DFT results

GGA-PBEsol gives V2MoCr in Fm-3m (remark: without LO-TO splitting) a top zone-centre optical mode of 309 cm⁻¹.

GGA-PBEsol predicts that Rb2KAs in #194 (remark: without LO-TO splitting) has a top zone-centre optical mode of 127 cm⁻¹.

SevenNet-0 (machine-learned potential) gives Ti2CoNi2Si4 in #156 (remark: without LO-TO splitting) a top zone-centre optical mode of 337 cm⁻¹.

SevenNet-l3i5 (machine-learned potential) gives Li2YO6I in R-3 (remark: without LO-TO splitting) a top zone-centre optical mode of 705 cm⁻¹.

r²SCAN predicts that Mn5Ni in #189 (remark: without LO-TO splitting) has a top zone-centre optical mode of 300 cm⁻¹.

MACE-MPA-0 (machine-learned potential) gives CsYMnBr6 in #149 (remark: without LO-TO splitting) a top zone-centre optical mode of 202 cm⁻¹.

PET-MAD-S 1.6 (machine-learned potential) gives CsCuF3 in I4/mcm (remark: without LO-TO splitting) a top zone-centre optical mode of 535 cm⁻¹.

SevenNet-0+D3(BJ) (machine-learned potential) predicts that HfTiB4 in #119 (remark: without LO-TO splitting) has a top zone-centre optical mode of 912 cm⁻¹.

PET-OMAD-S (machine-learned potential) predicts that Cd4ZnS5 in Imm2 (remark: without LO-TO splitting) has a top zone-centre optical mode of 307 cm⁻¹.

MACE-MPA-0 (machine-learned potential) gives TiNi5Cu2 in #139 (remark: without LO-TO splitting) a top zone-centre optical mode of 269 cm⁻¹.

rev-vdW-DF2 gives CdAt2 in #164 (remark: without LO-TO splitting) a top zone-centre optical mode of 117 cm⁻¹.

MACE-MPA-0 (machine-learned potential) predicts that MgPdGa in #107 (remark: without LO-TO splitting) has a top zone-centre optical mode of 262 cm⁻¹.

GGA-PBEsol gives RuInO4 in #13 (remark: not the ground state; doubtful; without LO-TO splitting) a top zone-centre optical mode of 718 cm⁻¹.

MACE-MPA-0 (machine-learned potential) gives CaLa2Pt2 in P4/mbm (remark: without LO-TO splitting) a top zone-centre optical mode of 155 cm⁻¹.

PET-OMAD-S (machine-learned potential) gives CaAuAl in #129 (remark: without LO-TO splitting) a top zone-centre optical mode of 289 cm⁻¹.

GGA-PBEsol gives Ta8Cr in #139 (remark: without LO-TO splitting) a top zone-centre optical mode of 196 cm⁻¹.